[HSE06+D3(BJ)] Pt3S2Se6V in Pm: DOS near E_F (about ±0.4 eV) = 0.222 states/eV per atom, spin polarization near E_F = 19.07 %, largest atomic spin magnetic moment = 1.804 Bohr magnetons